Calculated properties

## tetragonal TaMn4Al8 (I4/mmm)
BLYP results
volume: 14.5 Å³ per atom

## Ta2Ti3Si (P63/mmc)
DFT (PBEsol) results
formation energy: -0.18 eV per atom

## InGa3O6 (R-3), R-3 order with 12% unlike pairs
GFN1-xTB (tight binding) results
energy relative to the R3 order: 22.65 meV/atom

## Ru4GeSi3 (R3), +1% biaxial strain in the (0001) plane
PET-OMAD-S (machine-learned potential) results
remark: without LO-TO splitting
highest zone-center phonon: 415 cm⁻¹

## monoclinic RuRh (C2/m)
DFT (PBEsol) results
volume: 13.4 Å³ per atom

## tetragonal HoOs2Pb2 (I4/mmm)
DFT (PBE) results
magnetic moment: 0.72 μB per atom

## tetragonal In2CO (P4/mmm), -1% biaxial strain in the (001) plane
PBE+D4 results
remark: doubtful
density of states within about 0.2 eV of the Fermi level: 0.158 states/eV per atom

## zinc-blende CdSe (F-43m), +1.5% biaxial strain in the (111) plane, other dimensions held
DFT (PBEsol) results
energy relative to the unstrained cell: 3.912 meV/atom
mean in-plane stress, positive in tension: 1.682 GPa

## orthorhombic NiPtGeSi (Pmn2_1)
r2SCAN meta-GGA results
density of states within about 0.2 eV of the Fermi level: 0.280 states/eV per atom

## hexagonal Zr4Mo5Mn3 (P6_3/mmc)
DFT (PBE) results
largest spin moment on one atom: 1.460 μB

## ThCr2Si2-type BaPd2As2 (I4/mmm), on the lattice of BaNi2As2
DFT (PBE) results
mean distance to the nearest neighbour: 2.670 Å
mean distance from the Pd site to its 4 nearest neighbours: 2.506 Å

## CsCl-type RuTi
WC results
density of states within about 0.2 eV of the Fermi level: 0.254 states/eV per atom
mean Fermi velocity: 7.331 10⁵ m/s

## cubic NiSi (Fm-3m)
PW91 results
density of states within about 0.2 eV of the Fermi level: 0.570 states/eV per atom
mean Fermi velocity: 8.113 10⁵ m/s

## monoclinic RuCoSi2 (P2_1), -3% biaxial strain in the (001) plane
DFT (PBEsol) results
remark: doubtful: the average over energy may be far from the value at the Fermi level itself, and can even change the other way
density of states within about 0.2 eV of the Fermi level: 0.711 states/eV per atom

## PdPtSe2 (C2/m)
DFT-LDA results
volume: 18.7 Å³ per atom

## hexagonal SnFe3Ge2 (P-6m2), spins alternating (0001) planes
DFT (PBEsol) results
density of states within about 0.4 eV of the Fermi level: 0.766 states/eV per atom
largest spin moment on one atom: 1.542 μB
energy relative to the ferromagnetic start: -8.33 meV per Fe atom

## Pd3Cd3Bi2 (Pm)
PET-OMAD-S (machine-learned potential) results
lowest optical phonon at the zone centre (negative if imaginary): 36.33 cm⁻¹

## Cs2Ge2Cl3Br3 (Cm), +2.4% biaxial strain in the (001) plane
DFT-LDA results
volume: 30.8 Å³ per atom

## orthorhombic Pb2HfTiO6 (Pmm2)
DFT (PBEsol) results
lattice constant a: 4.015 Å
lattice constant b: 7.935 Å
lattice constant c: 4.179 Å
density: 9.190 g/cm³
mean distance to the nearest neighbour: 2.042 Å
shortest distance from Ti to its first shell of neighbours: 1.774 Å

## tetragonal Pb3Sn2S7 (I4/mmm)
PET-OMat-S (machine-learned potential) results
remark: without LO-TO splitting
highest zone-center phonon: 337 cm⁻¹

## monoclinic Y2ScNbO7 (Cm), +2.4% biaxial strain in the (010) plane, other dimensions held
DFT (PBE) results
calculated smallest direct gap: 4.231 eV

## trigonal HfZrVSe6 (P3m1)
DFT-LDA results
density of states within about 0.2 eV of the Fermi level: 0.340 states/eV per atom
spin polarisation near the Fermi level: 52.57 %
largest spin moment on one atom: 1.122 μB

## tetragonal Ba2ZrPbO6 (P4/mmm), -1% biaxial strain in the (110) plane
vdW-DF-C09 results
remark: doubtful
hole mass (harmonic mean over directions): 1.162 m_e

## orthorhombic WMo3Se8 (Pmm2), -1.2% biaxial strain in the (010) plane
rev-vdW-DF2 results
volume: 20.2 Å³ per atom

## orthorhombic Mg2H2SiO5 (Imm2)
PBE0@PBE results
calculated band gap: 6.94 eV

## trigonal VHfTaSe6 (P3m1)
PBE+D3(BJ) results
magnetic moment: 0.12 μB per atom

## orthorhombic HfZr3O8 (Amm2), +2.25% uniaxial strain along [010]
HSE06@PBE results
calculated smallest direct gap: 6.122 eV

## rhombohedral Pb3Si (R3m)
r2SCAN meta-GGA results
volume: 35.7 Å³ per atom

## tetragonal Cs2ZnSnI6 (P4/m)
DFT (PBEsol) results
density: 4.939 g/cm³
mean distance to the nearest neighbour: 3.080 Å
lattice constant a: 8.120 Å
lattice constant c: 6.176 Å
mean distance from the Zn site to its 6 nearest neighbours: 2.874 Å

## tetragonal CdZnO2 (P-4m2), -1% biaxial strain in the (100) plane
DFT (PBEsol) results
energy relative to the unstrained cell: 1.472 meV/atom
mean in-plane stress, positive in tension: -1.531 GPa

## rhombohedral Hg3ZnSeTe3 (R3m)
Stillinger-Weber (force field) results
bulk modulus: 48 GPa

## MnFeNi (Cm), -1.5% uniaxial strain along [010]
SevenNet-0 (machine-learned potential) results
volume: 10.6 Å³ per atom